Simulation summary

formula & space group & functional & calculated minimum direct energy gap [eV] \\
\hline
orthorhombic AlB2N3 & Fmm2 & DFT-LDA & 3.468 \\